* slab model of the orthorhombic Pca21 ZrO2 (100) surface (free-standing, 6 cation layers), P ∥ c, 2 H2O(ads) per face, 26 Å² cell: one-shot HSE06 on r²SCAN+rVV10 orbitals and geometries (remark: the same calculation in r2SCAN+rVV10 missed its lab check) surface energy σ (mean of both faces, relative to the crystal and free H2O at 0 K) -0.01 J/m2, E_ads per H2O on the clean slab (negative if exothermic) -1.109 eV
* free-standing Hf0.5Zr0.5O2 slab (parent phase: monoclinic P21/c, orientation: (011), cation layers: 8), alternating Hf and Zr planes, -1.5% biaxial strain, clean surfaces: LDA on r²SCAN+rVV10 geometries (remark: not checked against measurements) surface energy σ (mean of both faces, relative to the equally strained crystal) 1.84 J/m2, energy with respect to strain-free monoclinic bulk (P21/c) 522.1 meV per cation, total energy of the uncleaved crystal at matching strain relative to that of undeformed monoclinic bulk (space group P21/c) -1.1 meV per cation, magnitude of the vacuum-level step across the film 0.12 eV
* a free-standing (110) film of 8 cation layers cut from tetragonal (P42/nmc) HfO2, indexed on a 3.6 × 3.6 × 5.2 Å cell, with 2 H2O taken up on each face per 26 Å² cell: r²SCAN on r²SCAN+rVV10 geometries (remark: the same calculation in r2SCAN+rVV10 missed its lab check; it may have no barrier to the lower form; only metastable) surface energy σ (mean of both faces, relative to the crystal and free H2O at 0 K) -0.29 J/m2, E_ads per H2O on the clean slab (negative if exothermic) -1.740 eV